Simulation summary

Calculations on cubic Sc6Ga2N (Fm-3m, #225) with r²SCAN yield a net magnetization of 0.077 T and a spin polarisation at the Fermi level of -4 %. Calculations on Ti3Nb (I4/mmm) with r²SCAN yield a net magnetization of 0.16 T and a spin polarisation at the Fermi level of 32 %. With r²SCAN, we obtain for cubic Nb6InSn (Pm-3, #200) a net magnetization of 0.087 T and a spin polarisation at the Fermi level of 6 %. With r2SCAN+rVV10, we obtain for K2LiGdCl6 (Fm-3m) a net magnetization of 0.30 T.